Calculated properties

alpha-aluminum oxide, Bi substitutional on Al, charge -1, spin 1/2, about C3 symmetry, nucleus: O with 4 Al at 1.88 to 2.00 Å, 2.95 Å from the atom with the most spin, mean of 3 alike by hybrid DFT (HSE06) => isotropic part of the ¹⁷O hyperfine tensor -54.2 MHz, ¹⁷O anisotropic hfi parameter (A∥ − a)/2 -5.31 MHz, ¹⁷O quadrupole coupling constant 2.32 MHz, η_Q 0.38, N↑ − N↓ in the atom's Voronoi cell 0.059 electrons, spin-up minus spin-down s occupation in the atom's PAW sphere 0.006 electrons
low quartz (O₂Si), Hf_Si-N_O associate, charge +1, spin 1, about C1 symmetry, nucleus: O with 2 Si at 1.59 to 1.62 Å, 2.72 Å from the atom with the most spin by PBEsol on HSE06 geometries => isotropic part of the ¹⁷O hyperfine tensor 0.26 MHz, ¹⁷O anisotropic hfi parameter (A∥ − a)/2 -3.40 MHz, ¹⁷O quadrupole coupling constant -4.86 MHz, N↑ − N↓ in the atom's Voronoi cell 0.047 electrons
monoclinic O₂Zr [P2₁/c, no. 14], La_Zr-Hᵢ associate, charge -1, spin 1/2, about C1 symmetry, nucleus: O with 3 Zr at 2.13 to 2.21 Å and 1 La at 2.43 Å, 2.2 Å from the atom with the most spin by PBEsol on HSE06 geometries (remark: this charge is never the stable one) => isotropic part of the ¹⁷O hyperfine tensor -0.36 MHz, ¹⁷O anisotropic hfi parameter (A∥ − a)/2 -3.35 MHz, ¹⁷O quadrupole coupling constant 0.94 MHz, N↑ − N↓ in the atom's Voronoi cell 0.044 electrons
MgO, B_Mg-B_Mg associate, charge +1, spin 1/2, about C2 symmetry, nucleus: O with 1 B at 1.49 Å and 5 Mg at 2.10 to 2.38 Å, 1.49 Å from the atom with the most spin, mean of 2 alike by DD-PBE0 on HSE06 geometries (remark: this charge is never the stable one) => isotropic part of the ¹⁷O hyperfine tensor -23.5 MHz, ¹⁷O anisotropic hfi parameter (A∥ − a)/2 -9.68 MHz, ¹⁷O quadrupole coupling constant -4.50 MHz, N↑ − N↓ in the atom's Voronoi cell 0.053 electrons
monoclinic HfO₂ [P2₁/c, no. 14], C_O-Ti_Hf associate, charge -1, spin 1/2, on the O site with 4 Hf at a mean 2.20 Å, about C1 symmetry, nucleus: O with 3 Hf at 2.09 to 2.22 Å and 1 Ti at 2.36 Å, 2.64 Å from the atom with the most spin by hybrid DFT (HSE06) (remark: this charge is never the stable one) => isotropic part of the ¹⁷O hyperfine tensor -14.9 MHz, ¹⁷O anisotropic hfi parameter (A∥ − a)/2 -3.93 MHz, ¹⁷O quadrupole coupling constant -1.08 MHz, η_Q 0.47, N↑ − N↓ in the atom's Voronoi cell 0.025 electrons, spin-up minus spin-down s occupation in the atom's PAW sphere 0.002 electrons
cubic Y2O3 [Ia-3], Al on Y's site next to Al on Y's site, charge +1, spin 1/2, on the Y site with 6 O at a mean 2.28 Å and the Y site with 6 O at a mean 2.28 Å, about C1 symmetry, nucleus: O with 1 Al at 1.97 Å and 2 Y at 2.50 to 2.52 Å, with the most spin by hybrid DFT (HSE06) (remark: a lower, rearranged state exists) => isotropic part of the ¹⁷O hyperfine tensor -48.6 MHz, ¹⁷O anisotropic hfi parameter (A∥ − a)/2 -124 MHz, ¹⁷O quadrupole coupling constant -13.7 MHz, η_Q 0.25, N↑ − N↓ in the atom's Voronoi cell 0.836 electrons, spin-up minus spin-down s occupation in the atom's PAW sphere 0.012 electrons
rutile SnO2 [P42/mnm], Os on Sn's site, charge +1, spin 3/2, about D2h symmetry, nucleus: O with 3 Sn at 2.05 to 2.08 Å, 3.79 Å from the atom with the most spin, mean of 4 alike by DD-PBE0 on HSE06 geometries => isotropic part of the ¹⁷O hyperfine tensor -2.97 MHz, ¹⁷O anisotropic hfi parameter (A∥ − a)/2 -0.52 MHz, ¹⁷O quadrupole coupling constant 6.71 MHz, N↑ − N↓ in the atom's Voronoi cell 0.012 electrons
O₄SiZr [I4₁/amd, no. 141], F_O-Hᵢ associate, charge +1, spin 1/2, about C1 symmetry, nucleus: O with 1 Si at 1.61 Å and 2 Zr at 2.21 to 2.23 Å, 2.21 Å from the atom with the most spin by PBEsol on HSE06 geometries (remark: this charge is never the stable one) => isotropic part of the ¹⁷O hyperfine tensor 3.75 MHz, ¹⁷O anisotropic hfi parameter (A∥ − a)/2 -0.77 MHz, N↑ − N↓ in the atom's Voronoi cell 0.025 electrons
HfZrO4 [Pc], Al on Hf's site next to W on Hf's site, polar orthorhombic phase, Hf and Zr in alternate (001) planes, charge 0, spin 1/2, about C1 symmetry, nucleus: O with 1 W at 2.04 Å, 2 Zr at 2.15 to 2.34 Å and 1 Hf at 2.31 Å, 2.04 Å from the atom with the most spin by DD-PBE0 on HSE06 geometries => isotropic part of the ¹⁷O hyperfine tensor 0.31 MHz, ¹⁷O anisotropic hfi parameter (A∥ − a)/2 -5.17 MHz, ¹⁷O quadrupole coupling constant -2.11 MHz, N↑ − N↓ in the atom's Voronoi cell 0.042 electrons
HfO₄Si [I4₁/amd, no. 141], La_Hf-Hᵢ associate, charge +2, spin 1, about C1 symmetry, nucleus: O with 1 Si at 1.66 Å and 2 Hf at 2.19 to 2.29 Å, 2.25 Å from the atom with the most spin by PBEsol on HSE06 geometries (remark: the defect's images may have set the spin's place) => isotropic part of the ¹⁷O hyperfine tensor -17.1 MHz, ¹⁷O anisotropic hfi parameter (A∥ − a)/2 -25.1 MHz, ¹⁷O quadrupole coupling constant 3.56 MHz, N↑ − N↓ in the atom's Voronoi cell 0.315 electrons
beta-Ga₂O₃ [C2/m, no. 12], Ca_Ga-V_O associate, charge 0, spin 1/2, on the O site with 3 Ga at a mean 1.91 Å and the Ga site with 6 O at a mean 2.00 Å, about C1 symmetry, nucleus: O with 3 Ga at 1.85 to 1.97 Å, 3.28 Å from the atom with the most spin by r²SCAN on HSE06 geometries (remark: this charge is never the stable one; in a test radical the isotropic part was over 25% off the all-electron value) => isotropic part of the ¹⁷O hyperfine tensor -15.8 MHz, ¹⁷O anisotropic hfi parameter (A∥ − a)/2 -2.37 MHz
rutile (O₂Ti), F_O-Mg_Ti associate, charge 0, spin 1/2, about C1 symmetry, nucleus: O with 1 Mg at 2.06 Å and 2 Ti at 2.06 to 2.11 Å, with the most spin by hybrid DFT (HSE06) (remark: this charge is never the stable one) => isotropic part of the ¹⁷O hyperfine tensor -49.0 MHz, ¹⁷O anisotropic hfi parameter (A∥ − a)/2 -130 MHz, ¹⁷O quadrupole coupling constant -14.7 MHz, η_Q 0.19, N↑ − N↓ in the atom's Voronoi cell 0.883 electrons, spin-up minus spin-down s occupation in the atom's PAW sphere 0.013 electrons
A-La₂O₃, Al_La-Sr_La associate, charge 0, spin 1/2, about C1 symmetry, nucleus: O with 5 La at 2.63 to 2.79 Å and 3 O at 2.74 to 2.98 Å, with the most spin by DD-PBE0 on HSE06 geometries (remark: a lower, rearranged state exists) => isotropic part of the ¹⁷O hyperfine tensor -44.2 MHz, ¹⁷O anisotropic hfi parameter (A∥ − a)/2 -119 MHz, ¹⁷O quadrupole coupling constant -14.6 MHz, N↑ − N↓ in the atom's Voronoi cell 0.820 electrons